r²SCAN molecular dynamics predicts that a recoiling S atom in molybdenum disulfide (MoS2) (2H polytype, bonded to 3 Mo, 150-atom cell at 0 K, at r2SCAN+rVV10's lattice, kicked along [-1 0.04 0.96 0.42], 4° from pointing at a bonded neighbour, on a line that passes 0.2 Å from the Mo atom 2.4 Å ahead, one trajectory after a recoil of 24.8 eV) has a residual Mo vacancy count of 0.00, a residual S vacancy count of 1, a total number of atoms left in interstitial, off-lattice or antisite positions of 1, a like-atom replacement count of 0.00 and a final PKA distance d_final from its starting site of 5.6 Å.